DFT results

CsNa8B21O36 [I-4], self-trapped hole
functional: DFT (r2SCAN)
trapping energy: 1.43 eV
level above valence band: 3.11 eV
distortion energy: 1.68 eV
hopping barrier: 0.69 eV

zinc-blende GaN, sulfur-on-nitrogen substitution
functional: r²SCAN with HSE06 band edges
transition level above valence band (+1/0): 2.98 eV
transition level below conduction band (+1/0): 0.02 eV
measured: GaN (P63mc): defect level below the conduction band 48 meV (for S, donor, S-implanted and annealed, uncertainty 10 meV, temperature-dependent Hall)

PtV2Se6 [C2/m]
functional: r²SCAN+rVV10
net magnetic moment: 0.0 μB/atom

Mn2TaAl [Fm-3m], (100) surface, ending in TaAl over 2 Mn
functional: DFT (r2SCAN)
work function: 3.9 eV

SrZn5 (10-11) [P6/mmm], outermost layer half a plane of Zn, subsurface Zn and SrZn2
functional: DFT (r2SCAN)
tensile surface stress averaged over directions: 0.4 N/m

ScO2 [C2/m], carbon-on-oxygen substitution, lattice site 4i, frac. coords [0.4, 0, 0.55]
functional: DD-RSH-CAM
transition level above valence band (+2/+1): 1.51 eV
transition level below conduction band (+2/+1): 5.20 eV

Cu6TaNbS8 (110) [P-4m2], outermost layer half a plane of Cu, subsurface 4 S
functional: DFT (r2SCAN)
outer atoms move out from slab middle (Cu): -0.27 Å

Cu2InAlTe4 [I-4], iron-on-copper substitution, 2c site (0, 0.5, 0.25)
functional: r²SCAN+rVV10 with HSE06 band edges
transition level above valence band (+1/0): 0.62 eV
transition level below conduction band (+1/0): 0.93 eV

SrCaNF [R3m], nitrogen vacancy
functional: r²SCAN with HSE06 band edges
remark: further charges may be stable
emission width at 300 K (hole capture at charge +1): 0.44 eV

Zn3Se2S [Cc], aluminum-on-zinc substitution, Wyck. 4a, frac. coords. 0.0 0.24 0.51
functional: hybrid DFT (HSE06)
transition level above valence band (+1/0): 2.65 eV
transition level below conduction band (+1/0): 0.03 eV

tetragonal YNbO4 [I41/a], (112) surface, ending in O over 2 O, from the bulk band edges
functional: hybrid DFT (HSE06)
ionization energy: 8.4 eV

beta-PbO [Pbcm], interstitial O, in the growth that favours it most
functional: r²SCAN+rVV10 with HSE06 band edges
formation energy with Fermi level in mid gap: 1.30 eV